{"compound": "FePtPd₂", "space_group": "No. 123", "method": "BEEF-vdW", "density of states within about 0.4 eV of the Fermi energy [states/eV per atom]": 1.026, "spin polarization near E_F [%]": -47.09, "largest single-site spin moment (m_max) [μB]": 3.200}
{"compound": "ordered Ta₀.₅Nb₀.₅W₀.₅Mo₁.₅", "space_group": "No. 11", "method": "r²SCAN", "density of states within about 0.4 eV of the Fermi energy [states/eV per atom]": 0.496}
{"compound": "Ta₄Mo₅", "space_group": "No. 139", "method": "HSE", "density of states within about 0.4 eV of the Fermi energy [states/eV per atom]": 0.549}
{"compound": "LaCu₂Zn₂", "space_group": "No. 139", "method": "r²SCAN", "density of states within about 0.4 eV of the Fermi energy [states/eV per atom]": 0.623}
{"compound": "Ta₂WRu₉", "space_group": "No. 123", "system": "neutral vacancy on the Ru sublattice (V(Ru)) (site 1 of 4), supercell size: 48 atoms", "method": "r2SCAN+SOC", "density of states within about 0.4 eV of the Fermi energy [states/eV per atom]": 1.014}
{"compound": "V₅B₂C", "space_group": "No. 140", "system": "neutral C-on-B antisite (C(B)), supercell size: 32 atoms", "method": "GGA-PBEsol", "density of states within about 0.4 eV of the Fermi energy [states/eV per atom]": 0.435}
{"compound": "CoPt2Ni2", "space_group": "R3m", "system": "neutral Co vacancy, 35-atom cell", "method": "r2SCAN+rVV10", "density of states within about 0.4 eV of the Fermi energy [states/eV per atom]": 0.887, "spin polarization near E_F [%]": -58.41, "cell spin magnetic moment [μB]": 27.52, "largest single-site spin moment (m_max) [μB]": 2.183}
{"compound": "Ca₂MgAu₃Al₄", "space_group": "No. 115", "system": "neutral interstitial H (Hᵢ), supercell size: 30 atoms", "method": "r2SCAN+D3(BJ)", "density of states within about 0.4 eV of the Fermi energy [states/eV per atom]": 0.434}
{"compound": "MnFe₂Ni₃", "space_group": "No. 129", "method": "GGA-PBEsol", "density of states within about 0.4 eV of the Fermi energy [states/eV per atom]": 1.188, "spin polarization near E_F [%]": 18.03, "largest single-site spin moment (m_max) [μB]": 2.513}
{"compound": "Ba₂Pt₃", "space_group": "No. 15", "system": "neutral vacancy on the Pt sublattice (V(Pt)) (site 1 of 2), supercell size: 30 atoms", "method": "HISS", "density of states within about 0.4 eV of the Fermi energy [states/eV per atom]": 0.236}
{"compound": "SrAsF", "space_group": "No. 63", "method": "GGA-PBEsol", "remark": "doubtful: it relaxed to a cell whose proportions differ from the given one's by over 8%", "density of states within about 0.4 eV of the Fermi energy [states/eV per atom]": 0.161}
{"compound": "Li₂CdGe", "space_group": "No. 225", "system": "neutral vacancy on the Li sublattice (V(Li)), supercell size: 32 atoms", "method": "GGA-PBEsol", "density of states within about 0.4 eV of the Fermi energy [states/eV per atom]": 0.305}
{"compound": "LaRhIn", "space_group": "No. 157", "method": "HSE", "density of states within about 0.4 eV of the Fermi energy [states/eV per atom]": 0.604}
{"compound": "Hf₄Zr₂C₃N₃", "space_group": "No. 25", "system": "neutral vacancy on the Hf sublattice (V(Hf)) (site 3 of 4), supercell size: 24 atoms", "method": "HSE", "density of states within about 0.4 eV of the Fermi energy [states/eV per atom]": 0.131}
{"compound": "La₂Rh₂In", "space_group": "No. 127", "system": "substitutional Y on the La site (Y(La)), 1 out of 12", "method": "rev-vdW-DF2", "density of states within about 0.4 eV of the Fermi energy [states/eV per atom]": 0.656}
{"compound": "SrCu", "space_group": "No. 62", "method": "OFR2", "density of states within about 0.4 eV of the Fermi energy [states/eV per atom]": 0.567}